First-principles data

SrPb3Cu2O4F4 (Amm2) was studied in r2SCAN, where its density of states within about 0.4 eV of the Fermi level equals 0.174 states/eV per atom and its energy of mixing from Sr2CuO2F2 and Pb2CuO2F2 in the I4/mmm structure equals -2.871 meV/atom. the LaAg3Sb2(10-10) surface (P-3m1) (slab thickness = 8.0 Å) was studied in r2SCAN, where its mean distance to the nearest neighbour equals 2.800 Å, its distance between the film's outermost nuclei equals 6.802 Å and its shortest distance between two atoms equals 2.649 Å.